First-principles data

compound; system; method; remark; result
amorphous SiO2 with 4.1 OH/nm²; "reaction O-H* + HfCl4 → O-HfCl3* + HCl at a full inhibitor layer of 1,2,4-triazole (bound by triazole + OH* → C2H2N3* + H2O; 3.4 per nm²), less one molecule per cell,, 1.45 nm² cell"; r2SCAN+rVV10; "one patch of a glass that a learned potential made; the slab has a lower form"; "reacting H-Cl distance at the transition state 1.76 Å; reacting Hf-O distance at the transition state 2.35 Å; reacting O-H distance at the transition state 1.04 Å; reacting Hf-Cl distance at the transition state 3.36 Å"
amorphous Al2O3 with 7.2 OH/nm²; "reaction O-H* + MoO2Cl2 → O-MoO2Cl* + HCl at a full inhibitor layer of CF3C2H4SH (bound by CF3C2H4SH + OH* → C3H4SF3* + H2O; 2.7 per nm²), 1.11 nm² cell"; r2SCAN+rVV10; "an unconfirmed saddle; one patch of a glass that a learned potential made; the slab has a lower form"; "reacting H-Cl distance at the transition state 1.38 Å; reacting Mo-O distance at the transition state 2.07 Å; reacting O-H distance at the transition state 1.58 Å; reacting Mo-Cl distance at the transition state 2.67 Å"
amorphous HfO2 with 6.7 OH/nm²; "reaction [C4H9O3P]H* + MoO2Cl2 → [C4H9O3P]MoO2Cl* + HCl at a full inhibitor layer of butylphosphonic acid (bound by BuPO3H2 + OH* → PC4H10O3* + H2O; 3.3 per nm²), 1.19 nm² cell"; r2SCAN+rVV10; "an unconfirmed saddle; one patch of a glass that a learned potential made"; "reacting H-Cl distance at the transition state 1.52 Å; reacting Mo-O distance at the transition state 2.15 Å; reacting O-H distance at the transition state 1.25 Å; reacting Mo-Cl distance at the transition state 2.79 Å"
native cobalt oxide, modelled as wurtzite CoO(0001) with 5.7 bridging OH/nm²; "reaction O-H* + MoO2Cl2 → O-MoO2Cl* + HCl at a full inhibitor layer of acetic acid (bound by AcOH + OH* → C2H3O2* + H2O; 5.7 per nm²), less one molecule per cell,, 1.40 nm² cell"; r2SCAN+rVV10; -; "reacting H-Cl distance at the transition state 1.46 Å; reacting Mo-O distance at the transition state 1.85 Å; reacting O-H distance at the transition state 1.35 Å; reacting Mo-Cl distance at the transition state 2.88 Å"
Cu2O(100) slab with 5.6 bridge-bonded OH per nm² (native Cu oxide model); "reaction O-H* + MoCl5 → O-MoCl4* + HCl at a full inhibitor layer of acetylacetone (enol) (bound by Hacac + OH* → C5H7O2* + H2O; 2.8 per nm²), less one molecule per cell,, 1.43 nm² cell"; r2SCAN+rVV10; an unconfirmed saddle; "reacting H-Cl distance at the transition state 1.37 Å; reacting Mo-O distance at the transition state 2.00 Å; reacting O-H distance at the transition state 1.59 Å; reacting Mo-Cl distance at the transition state 2.67 Å"
amorphous TiO2 with 4.1 OH/nm²; "reaction O-H* + MoO2Cl2 → O-MoO2Cl* + HCl at a full inhibitor layer of butanethiol (bound by BuSH + OH* → C4H9S* + H2O; 2.7 per nm²), less one molecule per cell,, 1.46 nm² cell"; r2SCAN+rVV10; one patch of a glass that a learned potential made; "reacting H-Cl distance at the transition state 1.42 Å; reacting Mo-O distance at the transition state 1.89 Å; reacting O-H distance at the transition state 1.41 Å; reacting Mo-Cl distance at the transition state 2.74 Å"
hydroxylated monoclinic ZrO2(-111), with 4.5 bridging OH per nm²; "reaction [C4H10O3P]H* + MoCl5 → [C4H10O3P]MoCl4* + HCl at a full inhibitor layer of butylphosphonic acid (bound by BuPO3H2 + OH* → PC4H10O3* + H2O; 4.5 per nm²), less one molecule per cell,, 1.33 nm² cell"; r2SCAN+rVV10; "an unconfirmed saddle; the reference layer relaxed to a lower form"; "reacting H-Cl distance at the transition state 1.46 Å; reacting Mo-O distance at the transition state 2.05 Å; reacting O-H distance at the transition state 1.34 Å; reacting Mo-Cl distance at the transition state 2.60 Å"
amorphous Ta2O5 with 4.7 OH/nm²; "reaction O-H* + MoO2Cl2 → O-MoO2Cl* + HCl at a full inhibitor layer of butylphosphonic acid (bound by BuPO3H2 + OH* → PC4H10O3* + H2O; 4.7 per nm²), less one molecule per cell,, 1.27 nm² cell"; r2SCAN+rVV10; "one patch of a glass that a learned potential made; the reference layer relaxed to a lower form; the slab has a lower form"; "reacting H-Cl distance at the transition state 1.62 Å; reacting Mo-O distance at the transition state 1.96 Å; reacting O-H distance at the transition state 1.18 Å; reacting Mo-Cl distance at the transition state 4.01 Å"
a-Si3N4 surface bearing 4.3 NH2 groups and 4.3 NH groups per nm²; "reaction N-H* + MoO2Cl2 → N-MoO2Cl* + HCl at a full inhibitor layer of benzoic acid (bound by PhCOOH + NH2* → C7H5O2* + NH3; 4.3 per nm²), 1.16 nm² cell"; r2SCAN+rVV10; "an unconfirmed saddle; one patch of a glass that a learned potential made; the slab has a lower form"; "reacting H-Cl distance at the transition state 1.42 Å; reacting Mo-N distance at the transition state 1.98 Å; reacting N-H distance at the transition state 1.52 Å; reacting Mo-Cl distance at the transition state 2.70 Å"